First-principles data

According to r²SCAN+U+rVV10, CsCrN$_6$H$_{18}$Cl$_4$O$_8$ in R$\bar{3}$ has a calculated energy gap of 4.84 eV.
According to r²SCAN+rVV10, C$_4$H$_7$BrINS$_2$ in Cc has a density-of-states mass of conduction electrons of 7.0 m_0, a CB effective density of states at room temperature of 4.7e+20 cm^-3, a gap to the next-higher conduction band of 0.00 eV, a hole mass of 3.2 m_0, an effective hole mass for density of states calculations of 3.7 m_0 and a VB effective density of states at room temperature of 1.8e+20 cm^-3.
At the r2SCAN level, tetragonal ordered Hf0.5Ti0.5Ga in P4/mmm shows a N(E$_F$) of 0.55 per eV per atom.
According to r2SCAN, the titanium manganese telluride Ti$_6$MnTe$_2$ in P$\bar{6}$2m (remark: metallic, and in good metals electrons carry most of the heat) has a B/G of 2.13, a v$_l$ of 5.44 km/s, a transverse elastic wave velocity v$_t$ of 2.92 km/s, a mean sound velocity v$_m$ of 3.26 km/s, a characteristic Debye temperature Θ of 373 K and a minimum lattice thermal conductivity κ$_{min}$ of 0.93 W/mK.
At the HSE06 level, ScCuSn intermetallic in P$\bar{6}$2m shows a calculated fundamental gap including spin–orbit effects of 0.00 eV.
According to r²SCAN+U, Ca2CoPtO6 in P-1 has a modulus of elasticity in shear of 50.7 GPa, a Young's modulus (Y) of 138 GPa, a Poisson ratio (ν) of 0.36, a density of 6.28 g/cm3, a bulk modulus B of 163 GPa and a universal elastic anisotropy (A$_U$) of 0.88.
According to r2SCAN, MgMoRu$_2$ intermetallic in P4/mmm has an imaginary part of the interband dielectric function at 3 eV of 28 and an imaginary part of the interband dielectric function at 5 eV of 11.
At the r2SCAN level, ScCu$_6$Al intermetallic in Pm$\bar{3}$ shows an atomic volume of 13.1 A^3/atom.